DFT results

Nb6PdAu [#200] by r²SCAN => net spin moment 0.00 μB per atom
ordered Hf0.25Ti0.75Ru [#229] by r²SCAN => net spin moment 0.00 μB per atom